Calculations on adsorbed CHOH on Me-amd-precovered (2.4 nm⁻²) Ru(10-15) (1.69 nm² cell, Me-amd: N,N'-dimethylacetamidinate) with optB88-vdW//rev-vdW-DF2 (remark: the same calculation in rev-vdW-DF2 missed its lab check on clean surfaces; the clean surface's cell may differ in width) yield a change in adsorption energy from the clean surface (positive if weaker) of 0.16 eV.

Calculations on Mo((CH3)3CN)2Cl2 adsorbed on Mo(110) precovered with 14.3 Zn per nm² (supercell area of 1.75 nm²) with RPBE//rev-vdW-DF2 (remark: the same calculation in rev-vdW-DF2 missed its lab check on clean surfaces; an adsorbed state may be short-lived; it may split as it lands; the clean surface was searched harder than the layer) yield a change in adsorption energy from the clean surface (positive if weaker) of 3.16 eV.